Calculated properties

We ran LAK on r2SCAN geometries on an O atom (bonded to 2 Ga and 1 Zn; 3.91 Å from the defect) at an O vacancy (charge 0; the missing O was bonded to 2 In and 1 Ga; nearest metals In at 1.4 Å, Ga at 1.7 Å, In at 2.2 Å, Ga at 3.7 Å and Ga at 3.7 Å) in amorphous InGaZnO4 (remark: such values missed their lab check; a learned potential made the glass) and found that its C_Q(¹⁷O) is 4.72 MHz.